Calculated properties

[r²SCAN] Y2Zr2O7 (P-1): static k value = 25
[Boltzmann equation in r²SCAN+U] Cu2Ta4O11 (P212121, orthorhombic): off-diagonal share of the phonon thermal conductivity at room temperature in an r2SCAN+U BTE calculation = 59.62 %, κ_lat anisotropy ratio (max/min) at room temperature from BTE calculations using r2SCAN with a Hubbard U correction = 1.35, smallest principal value of the lattice thermal conductivity tensor at room temperature from the Boltzmann transport equation with r²SCAN+U = 1.16 W m⁻¹ K⁻¹, mean phonon Γ/ω (r2SCAN+U, 300 K) = 5.7 %, average κ_lat (r2SCAN+U, 300 K) = 1.33 W m⁻¹ K⁻¹
[HSE06] SrNb2N4 (P21/m): magnetization M = 0.0 Bohr magnetons per atom
[r²SCAN] ZnPd3O7 (P-1): shear modulus μ = 45 GPa, elastic modulus = 118 GPa
[r²SCAN+rVV10] ThPtAu (P-6m2, hexagonal): D_calc = 15.75 g/cm³, energy relative to the most stable decomposition products = 143 meV per atom, cohesive energy Ec = 6.33 eV atom⁻¹, electronic DOS g(EF) = 0.84 per eV per atom
[r²SCAN] CaLaAl4Si4 (P-3m1, trigonal): magnetization M = 0.0 Bohr magnetons per atom
[r²SCAN+rVV10] IrSn2 (Fm-3m, cubic): transport spin polarization (negative if minority spins dominate) = 0.00 %, rms Fermi velocity = 8.79 10⁵ m/s, ħω_p (minimum over directions) = 6.06 eV, product of bulk resistivity and electron mean free path = 12.1 10⁻¹⁶ Ω m², (ρλ)_min (best transport axis) = 12.1 10⁻¹⁶ Ω m², ρλ along the worst axis = 12.1 10⁻¹⁶ Ω m²
[PBEsol, from the optical spectrum] TiMoRe2 (Fm-3m, cubic), wavelength: 633, thickness: 10: Drude plasma frequency = 4.22 eV
[derived from AMSET without the carriers' screening of phonons (r²SCAN's bands fitted to HSE06's, with spin-orbit coupling), and from the phonons' Boltzmann equation (r²SCAN+rVV10)] Ba2AuP (Cmcm): figure of merit zT at 600 K and optimal hole doping, with κl scaled from its 300 K value = 1.45
[Boltzmann equation in PET-MAD, on a structure that the potential relaxed and DFT didn't] AlGe (Pbca), temperature: 300: mean lattice thermal conductivity κL at room temperature (BTE, machine learning potential) = 6.62 W m⁻¹ K⁻¹, lattice thermal conductivity along the most conductive direction at room temperature from the Boltzmann transport equation with a machine-learned potential = 7.37 W m⁻¹ K⁻¹, phonon thermal conductivity κph in the direction where it is lowest, from the Boltzmann equation with an ML potential at room temperature = 5.43 W m⁻¹ K⁻¹, ratio of κL along the most conductive direction to that along the least conductive at room temperature (Boltzmann transport, ML interatomic potential) = 1.36, directionally averaged lattice thermal conductivity κL of the isotopically pure crystal at room temperature from the phonon BTE with an ML potential = 6.75 W m⁻¹ K⁻¹, average phonon linewidth-to-frequency ratio at room temperature from the Boltzmann transport equation with a machine-learned interatomic potential = 1.73 %
[r²SCAN+U] CaCu2O4 (Pbcm, orthorhombic): shear modulus μ = 49 GPa, elastic modulus = 123 GPa
[HSE06] AlSbTe (Pnma, orthorhombic): calculated band gap Eg = 1.6 eV